Calculated properties

r²SCAN predicts that an I-for-Se substitution (site 1 of 8) in a sheet of ordered Hf₀.₅Ti₀.₅TaSe₄ (1 of 32 replaced) has a substitutional energy of 0.04 eV.
PBEsol predicts that an In-for-Ge substitution (next to 1 Ge and 3 Si) in ordered Ge₁.₅Si₃.₅C (P3m1) (1 of 12 replaced) has a substitutional energy of 1.40 eV.
PBEsol gives Bi substituting for Ta in wolframite-type GaTaO4 (P2/c) (1 in 8) a substitutional energy of 7.51 eV.
MACE-MPA-0 (machine-learned potential) gives a Sb-for-Ti substitution in C54-TiSi₂ (1 of 12 replaced) a substitutional energy of 4.54 eV.
PBEsol gives a N-for-Si substitution (site 2 of 2) in ordered Zr₀.₅Ti₀.₅PtSi (P4̄m2) (1 of 8 replaced) a substitutional energy of 4.02 eV.
r2SCAN+SOC gives a Cd-for-In substitution in InPd₃Hf₂ (P3̄m1) (1 of 6 replaced) (remark: doubtful: it includes the strain energy of another functional's geometry) a substitutional energy of 0.38 eV.
BEEF-vdW predicts that an Al-for-In substitution in In₂SbBi (P4̄m2) (1 of 16 replaced) (remark: doubtful: it includes the strain energy of another functional's geometry) has a substitutional energy of 0.07 eV.
r2SCAN+D3(BJ) gives an Ag-for-Sr substitution in WCa₂SrN₄ (Pmn2₁) (1 of 4 replaced) (remark: doubtful: it includes the strain energy of another functional's geometry) a substitutional energy of 5.08 eV.
MACE-MPA-0 (machine-learned potential) gives a P-for-S substitution (site 3 of 4) in ordered Hg₀.₂₅Zn₀.₇₅S (Pm) (1 of 16 replaced) a substitutional energy of 1.40 eV.
LDA predicts that a Si-for-Mg substitution in chalcopyrite MgGeP₂ (1 of 8 replaced) (remark: doubtful: it includes the strain energy of another functional's geometry) has a substitutional energy of 2.02 eV.
r²SCAN predicts that a Cu-for-Nb substitution in C15 Cr₂Nb (1 of 8 replaced) has a substitutional energy of 1.23 eV.
HSE06 gives a Sn-for-Ga substitution in GaTa₂C MAX phase (1 of 8 replaced) a substitutional energy of 0.83 eV.
OFR2 predicts that a Si-for-Al substitution in AlCuRhTi (F4̄3m) (1 of 8 replaced) (remark: doubtful: it includes the strain energy of another functional's geometry) has a substitutional energy of 0.29 eV.
PBEsol+D3(BJ) predicts that a C-for-N substitution in Ga₄NP₂As (Cm) (1 of 4 replaced) (remark: doubtful: it includes the strain energy of another functional's geometry) has a substitutional energy of 2.04 eV.
r²SCAN predicts that an As-for-S substitution (site 3 of 5) in Cd₃Mg₃S₅Te (Cm) (1 of 15 replaced) has a substitutional energy of 2.52 eV.
PET-OMat-S (machine-learned potential) predicts that a Sr-for-K substitution in RuScK₂O₆ (Fm3̄m) (1 of 8 replaced) has a substitutional energy of -3.77 eV.